Computed values

When the point defect Zn_{Ga} in zinc-blende gallium antimonide [F-43m] (in the q = -1 charge state) is calculated with DFT-PBEsol (remark: the host's gap nearly or wholly closes in this functional), the spring constant along the Zn–Sb axis for each of the 4 nearest Sb atoms is 4.5 eV/Å².